ZrScRh10 [C2/m] / TM (remark: doubtful: it includes the strain energy of another functional's geometry) / mixing energy relative to ZrRh5 and ScRh5 in the Cmmm structure 1.058 meV atom⁻¹